DFT results

According to hybrid DFT (HSE06), a neutral Hf monovacancy in a sheet of HfSe2 (hafnium selenide) (+1% in-plane biaxial strain, 36-atom supercell) (remark: doubtful: a hybrid seldom loses a moment, so this one has probably kept a false state from its start) has a theoretical largest eigenvalue gap in the neighborhood of the Fermi level of 1.272 eV, a theoretical electronic gap between occupied and empty levels of 0.000 eV, a total magnetization of the cell of 0.000 μ_B and a highest spin magnetic moment among all atomic sites of 0.000 μ_B. At the PBE0 level, WMoSe3Te (space group P3m1) shows a theoretical largest eigenvalue gap in the neighborhood of the Fermi level of 1.772 eV and a theoretical electronic gap between occupied and empty levels of 1.772 eV. According to rSCAN, Pb2STe (space group R-3m) has a theoretical largest eigenvalue gap in the neighborhood of the Fermi level of 0.820 eV and a theoretical electronic gap between occupied and empty levels of 0.820 eV. According to PBE0@PBE, β-Si3N4 (space group P63/m, hexagonal) has a theoretical largest eigenvalue gap in the neighborhood of the Fermi level of 6.497 eV and a theoretical electronic gap between occupied and empty levels of 6.497 eV. Experiment gives Si3N4 (amorphous) a band gap of 5.0 eV (approximate value). According to GFN1-xTB (tight binding), a neutral Se monovacancy (site 2 of 3) in W2SSe3 (space group P3m1, trigonal) (periodic cell with 24 atoms) has a theoretical largest eigenvalue gap in the neighborhood of the Fermi level of 0.279 eV and a theoretical electronic gap between occupied and empty levels of 0.279 eV. At the DFT (r2SCAN) level, Cd incorporated on the Ga sublattice in CuPt-type InGaAs2 (substitution level 1/7) shows a theoretical largest eigenvalue gap in the neighborhood of the Fermi level of 0.242 eV and a theoretical electronic gap between occupied and empty levels of 0.000 eV. When undoped Ga0.5In0.5As (alloy, F-43m) is measured, the band gap is 0.75 eV. At the HSE06@PBE level, a neutral S monovacancy (site 3 of 4) in 8H-ZnS (periodic cell with 48 atoms) shows a theoretical largest eigenvalue gap in the neighborhood of the Fermi level of 2.920 eV and a theoretical electronic gap between occupied and empty levels of 2.920 eV. When undoped ZnS (8H, P63mc) is measured, the band gap is 3.83 eV. According to HSE06@PBE, Ge2CO2 (space group I-4m2, tetragonal) has a theoretical largest eigenvalue gap in the neighborhood of the Fermi level of 2.746 eV and a theoretical electronic gap between occupied and empty levels of 2.746 eV. According to HSEsol, InGaAl2N4 (space group P3m1) has a theoretical largest eigenvalue gap in the neighborhood of the Fermi level of 2.428 eV and a theoretical electronic gap between occupied and empty levels of 2.428 eV. According to revPBE+D3, In3Al2P4As (space group Cm, monoclinic) has a theoretical largest eigenvalue gap in the neighborhood of the Fermi level of 1.085 eV and a theoretical electronic gap between occupied and empty levels of 1.085 eV. At the AM05 level, Zn4SnSiO8 (space group I-4, tetragonal) shows a theoretical largest eigenvalue gap in the neighborhood of the Fermi level of 1.841 eV and a theoretical electronic gap between occupied and empty levels of 1.841 eV. At the HSEsol level, F incorporated on the O sublattice in Sr2GaVO6 (strontium gallium vanadium oxide) (space group Fm-3m, cubic) (substitution level 1/24) shows a theoretical largest eigenvalue gap in the neighborhood of the Fermi level of 2.263 eV, a theoretical electronic gap between occupied and empty levels of 0.000 eV, a total magnetization of the cell of 1 μ_B and a highest spin magnetic moment among all atomic sites of 0.288 μ_B.